Task: estimate the unimolecular rate theory on ωB97M(2)//PBE0-D3(BJ) result for gaseous CH3CH2NHCH3 (N2 bath gas at 100 Pa, reactant at 10 Pa) (remark: the same calculation in ωB97M-V missed its lab check on main-group rates).
Answer: upper bound on the total one-step unimolecular decomposition rate constant, as log10(k/s⁻¹), at 100 °C -26.0, upper bound on the total one-step unimolecular decomposition rate constant, as log10(k/s⁻¹), at 200 °C -17.7, upper bound on the total one-step unimolecular decomposition rate constant, as log10(k/s⁻¹), at 300 °C -12.0, upper bound on the total one-step unimolecular decomposition rate constant, as log10(k/s⁻¹), at 400 °C -7.6 and minimum possible temperature for the overall single-step unimolecular decomposition rate to reach 0.01 s⁻¹ 580 °C

Q: What does HSE06 (partly with r2SCAN force constants) + T-matrix and Boltzmann transport give for the C_{As} defect in gallium(III) arsenide (charge -1, defect conc. 1E20 cm-3, w/o free-carrier scattering) (remark: the same calculation in r2SCAN missed its lab check on dopants that give free carriers)?
A: The phonon thermal conductivity at 300 K with the defect's mass mismatch but unchanged force constants is 38.9 W/(m K).

Q: What does transition-state theory on rev-vdW-DF2//r2SCAN+rVV10 give for the reaction N-H* + Ta(NtBu)(NEt2)3 → N-Ta(NtBu)(NEt2)2* + HNEt2 (first ligand exchange) on beta-Si3N4 (0001) surface, 6.0 NH2/nm² + 6.0 NH/nm² (1.50 nm² surface cell) (remark: r2SCAN+rVV10 missed its lab check on barriers)?
A: The log10 of the rate constant in s⁻¹ from the adsorbed state at 100 °C is -5.6, the log10 of the rate constant in s⁻¹ from the adsorbed state at 200 °C is -1.7, the log10 of the rate constant in s⁻¹ from the adsorbed state at 300 °C is 0.8 and the log10 of the rate constant in s⁻¹ from the adsorbed state at 400 °C is 2.6.

Task: estimate the r2SCAN+rVV10 result for one He atom in a-Al2O3 (transition state at the bottleneck of one cell, ring of 5 Al and 5 O atoms, centered 1.76 Å from the nearest atom of the unperturbed glass, shortest He–Al distance 1.86 Å) (remark: a learned potential made the glass).
Answer: Bader charge on He -0.06 e, displacement of the most displaced atom of the amorphous host 0.27 Å and distortion energy of the glass matrix 0.25 eV

Task: estimate the harmonic transition-state theory on RPBE//rev-vdW-DF2 result for the elementary step cyclo[C(CH2CH3)(O)CHCHCHCH]* → cyclo[C(CH2CH3)(O)CCHCHCH]* + H* on the Ru(10-15) surface.
Answer: log10 of the forward rate coefficient in s⁻¹ at 200 °C 5.1, log10 of the forward rate coefficient in s⁻¹ at 300 °C 6.5, log10 of the forward rate coefficient in s⁻¹ at 400 °C 7.4 and log10 of the site-normalized backward rate constant in s⁻¹ at unit coverages, 300 °C 6.3

Q: What does PBEsol on rescaled r2SCAN geometries give for an isolated 1.21 nm thick (110) slab of cubic nickel monoaluminide [Pm-3m] (6-layer slab) (remark: not checked against measurements)?
A: The energy ΔE above the bulk crystalline phase (T = 0 K) is 0.218 eV/atom and the excess energy normalized by the nominal surface area at 0 K is 1.81 J/m^2.

Task: estimate the HSE06 on r2SCAN+rVV10 geometries result for m-HfO2 (space group P21/c) with substitutional Y at 3.12% and Sc at 3.12% of cation sites plus charge-compensating vacancies at 1.56% of O sites (σ = 0, single SQS configuration, Hf30YScO63) (remark: not checked against measurements).
Answer: calculated electronic band gap (counting any defect levels) 5.24 eV

Q: What does LAK on r2SCAN geometries give for an O atom (bonded to 1 In, 1 Ga and 1 Zn; to 3 In and 1 Zn without the defect; 3.37 Å from the defect) at interstitial H (charge -1; as a hydroxyl; nearest metals Zn at 2.3 Å, In at 2.6 Å, In at 2.7 Å, In at 2.8 Å and Ga at 2.9 Å) in low-density non-crystalline InGaZnO4 (mass density 4.75 g/cm³) (remark: such values missed their lab check; a learned potential made the glass; metals trap two of the electrons, and in HSE06 such forms are almost never as stable as charge +1; includes a lasting rearrangement of the glass)?
A: The C_Q (e²qQ/h) of ¹⁷O is -4.88 MHz.

Q: What does RPBE-D3//r2SCAN+rVV10 give for ClF3 adsorbed on bare Si(100), with buckled dimers (p(2×2)) (coverage 0.85 per nm², reacted: split into Cl (on Si) and 3 × F (on Si), 3 Cl-F bonds opened) (remark: the same calculation in r2SCAN+rVV10 missed its lab check)?
A: The reactive adsorption energy relative to the gas-phase molecule (negative = exothermic) is -13.72 eV.

Task: estimate the HSE06-D3(BJ)//r2SCAN+rVV10 result for the reaction O-Hf(NMe2)3* + H2O → O-Hf(NMe2)2(OH)* + HNMe2 (co-reactant's ligand exchange; following O-H* + Hf(NMe2)4 → O-Hf(NMe2)3* + HNMe2; the grafted Hf is bonded to two O of the surface) on hydroxylated monoclinic HfO2(-111) with 2.3 terminal and 2.3 bridging OH/nm² (1.31 nm² surface cell) (remark: not checked against measurements).
Answer: adsorption energy prior to reaction, negative for binding -1.26 eV, overall reaction energy, from separated reactants to separated products -0.63 eV, energy of the adsorbed products relative to the separated reactants, before desorption -0.88 eV and desorption energy of the gaseous product 0.25 eV

Q: What does PBE0-D3(BJ) on r2SCAN+rVV10 geometries give for one CO2 molecule in organosilicate glass (SiCOH) with one methyl group to each Si (modelled as Si22C22O33H66) (at one cell's lowest site, centred 2.42 Å from the nearest atom of the undisturbed glass, closest contact O to H 2.48 Å) (remark: not checked against measurements; the glass is a bond-switching model)?
A: The insertion energy (from the gas phase, negative when bound) is -0.33 eV.

Q: What does ωB97M-V without VV10//ωB97X-D3(BJ) give for gaseous ZrBr4 (name: zirconium tetrabromide)?
A: The dipole moment is 0.00 D.

Task: estimate the r2SCAN+rVV10 result for the etch step (*O)3ZrF + HCl(g) → (*O)2ZrClF···*OH (HCl adding across the Zr-O back bond; Zr in place of the reacting Si atom) on (101) surface of α-cristobalite SiO2 with a single-silanol density of 4.9 nm⁻² (1.63 nm² surface cell) (remark: so low a frequency is only rough).
Answer: lower bound on the imaginary frequency of the transition state 194 1/cm

Q: What does DFT-HSE06 give for the N_O defect in a-In-Ga-O (In/Ga = 1/2) (O site originally coordinated by Ga (1.83 Å) and two In (2.06 and 2.15 Å)) (remark: a learned potential made the glass; not checked against measurements, and a related check on crystals missed; one site in one model)?
A: The V_O filling energy per ½N2 (charge 0 vacant, -1 occupied, ε_F at the CBM, negative if energy is released) is -0.24 eV and the V_O filling energy per ½N2 (charge +2 vacant, -1 occupied, ε_F at the CBM, negative if energy is released) is -0.60 eV.

Q: What does RPBE give for off-center substitutional N at the Si site in cubic nickel disilicide [Fm-3m] (remark: not checked against measurements; the real crystal may never be dilute in its defects; a host atom left its site as it relaxed)?
A: The formation energy above that of the most favorable N site, at the Ni-rich extreme where the formation energy of a native defect falls to zero is 0.44 eV, the formation energy above that of the most favorable N site, at the Si-rich extreme where the formation energy of a native defect falls to zero is 2.07 eV and the formation energy above that of the most favorable N site, for chemical potentials at the middle of their allowed range is 1.08 eV.

Task: estimate the HSE06 (relaxed in HSE06) + transition-state theory with r2SCAN prefactors result for O-site vacancy in amorphous quaternary In–Ga–Zn–O, In:Ga:Zn = 1:3:2 (168-atom model no. 7) (remark: a learned potential made the glass; not checked against measurements; the highest saddle's energy is only estimated).
Answer: log₁₀(D / cm² s⁻¹) at 100 °C for E_F = E_CBM, including trapping at q = 0 -32.9, log₁₀(D / cm² s⁻¹) at 200 °C for E_F = E_CBM, including trapping at q = 0 -26.0, log₁₀(D / cm² s⁻¹) at 300 °C for E_F = E_CBM, including trapping at q = 0 -21.5 and log₁₀(D / cm² s⁻¹) at 400 °C for E_F = E_CBM, including trapping at q = 0 -18.4

Q: What does ωB97M-V/C-PCM//B3LYP-D4 give for the formation of TiF3Cl and Ti(OH)4 from HCl and Ti(OH)3(OTiF3) in aqueous solution (in pure water, 1 M undissociated molecules, continuum solvation only) (remark: checked against only a few measurements)?
A: The free-energy change ΔG from reactants to products at 25 °C is 19.0 kJ mol⁻¹.

Task: estimate the DFT (LDA) result for layered hexagonal (held flat) AlN with La on 8.33% of the cation sites (clamped to the wurtzite phase's (0001) plane at +3% biaxial strain, one quasi-random Al44La4N48 cell) (remark: not checked against measurements).
Answer: a-axis length 3.256 Å and c-axis lattice constant 4.422 Å

Q: What does r2SCAN-D4/SMD//B3LYP-D4 give for hafnium–oxygen bond rupture by H2O2 in water, with the oxygen–oxygen bond preserved, for the HfF3–OSi(OH)3 cluster representing hafnium silicate (3 additional explicit H₂O, etchant at 1 mol L⁻¹, path starting with binding of the new group at the metal center) (remark: this method missed its lab check; the change with temperature is unreliable; the metal has fewer neighbors than in many solids, so may react far more easily than its film; the metal may hold too few waters; ωB97M-V's barriers on metals are below measured ones; forms with a further bridge, which can be much lower, were left out)?
A: The base-10 logarithm of the per-bond Eyring rate in s⁻¹ at 80 °C and an etchant concentration of 1 mol L⁻¹ is 5.4.

Q: What does PBEsol at r2SCAN's lattice give for N on O's site in monoclinic ZrO2 [P21/c] (charge -1, at a 4-fold site of O, C1 symmetry)?
A: The average distance between the defect N atom and 4 neighboring Zr atoms is 2.152 Å.

Q: What does TASK give for an O vacancy with added N near the interface of SiO2 on Si3N4 (in the amorphous Si3N4, 0.2 Å away from interface 1) (remark: one site in one model; shallow levels aren't counted)?
A: The q(E_F = E_VBM), a-Si3N4 is 0.00 e and the stable charge state at the CBM of amorphous Si3N4 is -1 e.

Q: What does DFT-r2SCAN give for (111) cleavage through a layer of substitutional Sn on Cu sites in cubic copper [Fm-3m] (1 Sn per 4 primitive in-plane unit cells (planar density 4.52 × 10¹⁴ cm⁻²), electrically neutral cell, fracture plane between layers initially 2.06 Å apart) (remark: this method missed its lab check)?
A: The E_seg per Sn atom (bulk → relaxed cleavage surface, negative values weaken cohesion) is -1.62 eV and the relative change in relaxed W_sep vs. the pure crystal is -37.4 %.

Q: What does r2SCAN+rVV10 on rescaled rev-vdW-DF2 geometries give for Pt in place of one Si atom 3.1 Å below the Si-terminated C54-TiSi2(111) surface (axes a < b < c) (remark: the same calculation in rev-vdW-DF2 missed its lab check on pure metals; the clean surface is partly reconstructed)?
A: The Pt_Si defect formation energy with chemical potentials from solid Pt and solid Si is 0.00 eV and the E_seg (vs. equivalent site 4.4 Å deep, negative when this site is preferred) is -0.28 eV.

Q: What does rev-vdW-DF2 give for the SiN(C(CH3)(NCH3))(CH3) adsorbate on the Ni-terminated δ-Ni2Si(100) slab (bulk lattice constants b < a < c) (remark: the surface itself rearranges)?
A: The minimum adsorbate–surface N–Ni distance is 1.94 Å, the minimum adsorbate–surface Si–Ni distance is 2.30 Å, the minimum Si(ads)-Si(surf) bond distance is 2.40 Å, the maximum C-N bond length within the adsorbate is 1.46 Å, the length of the C–C bond in the adsorbed state is 1.50 Å and the intra-adsorbate N–Si bond length is 1.79 Å.